Calculated properties

| Compound | Case | Theory | Bader charge on Ru in the ground state [e] | Ru Bader charge (core-hole state, incl. hole charge) [e] |
|---|---|---|---|---|
| Ru(0001)-(2×2) with 0.25 ML of O in hcp sites | surface Ru atom (bonded to H and 9 Ru, and to C of the adsorbate; 1.2 Å below the adsorbate-free surface's top heavy atom) beside intact adsorbed (benzene)(1,3-cyclohexadiene)ruthenium, adsorbed at an areal density of 0.99/nm² | r2SCAN on r2SCAN+rVV10 geometries | 0.05 | -0.24 |